DFT (PBEsol) gives Sc4PAsBi2 [P2/m] a density of states N(E) averaged over approximately E_F ± 0.4 eV of 0.399 states/eV per atom, a polycrystalline shear modulus in the Voigt-Reuss-Hill approximation of 34.69 GPa, a Hill-averaged Young's modulus of 90.95 GPa, a maximum zone-centre vibrational frequency of the computational cell of 300.0 cm-1, a ν_H of 0.311 and a speed of sound (longitudinal, polycrystalline) of 4.390 km/s. HSE06 hybrid DFT predicts that Al2 Ca1 Ga1 Si1 [No. 107] (on the lattice of BaAl2GaSi) (remark: without LO-TO splitting) has a top zone-centre optical mode of 319 cm-1. sX-LDA gives CaMg3La2 [P4/mmm] (on the lattice of SrMg3La2) a theoretical band gap of 0.00 eV. MACE-MPA-0 (machine-learned potential) gives As3 Ga5 In1 P3 [No. 156] (on the lattice of InGa5P3Sb3) (remark: without LO-TO splitting) a top zone-centre optical mode of 291 cm-1. DFT (PBEsol) predicts that SnTiO3 [P21/m] has an enthalpy of formation of -2.38 eV/atom. DFT (PBEsol) gives H2 Lu2 S1 Se1 [No. 164] a m_e* of 0.25 m_0. SCAN+rVV10 gives Ti2CN [P-3m1] (remark: doubtful: it includes the strain energy of another functional's geometry) an enthalpy of formation of -1.56 eV/atom. r2SCAN meta-GGA predicts that Co1 Nb2 Ni5 [No. 21] has a theoretical band gap of 0.00 eV. rVV10 predicts that Ag2 Mg1 S4 Sn1 [No. 111] (-3% biaxial strain in the (001) plane, other dimensions held) has an elastic strain energy of 16.61 meV per atom and an average in-plane normal stress (+ tensile, − compressive) of -3.859 GPa. Experiment gives ZnS (sphalerite, F-43m) a band gap of 3.8 eV (p-type). evGW0@r2SCAN predicts that zinc-blende ZnS [F-43m] (+2% biaxial strain in the (110) plane, other dimensions held) has a theoretical lowest direct band-gap energy E_dir of 3.498 eV. HSE06 hybrid DFT predicts that C1 Ge2 Si2 [No. 8] has a theoretical band gap of 0.00 eV. HSEsol predicts that In2Se [P-3m1] (-0.5% biaxial strain in the (11-20) plane) has a lowest ω_opt(Γ) (< 0 if imaginary) of 86.00 cm-1. MACE-MPA-0 (machine-learned potential) predicts that Au1 Ca1 P1 Sr1 [No. 216] has a V/N of 25.3 Å³ per atom. r2SCAN meta-GGA predicts that Cd4 Pb1 Se3 Te2 [No. 8] has a m_e* of 0.44 m_0. DFT (PBEsol) gives C1 Ge3 [No. 166] (+2.4% biaxial strain in the (0001) plane, other dimensions held) a density of states N(E) averaged over approximately E_F ± 0.2 eV of 0.093 states/eV per atom, an elastic strain energy of 12.87 meV per atom and an average in-plane normal stress (+ tensile, − compressive) of 4.781 GPa. evGW0@PBEsol predicts that C3 In2 N6 [No. 12] (+3% uniaxial strain along [100], other dimensions held) has a theoretical lowest direct band-gap energy E_dir of 3.131 eV.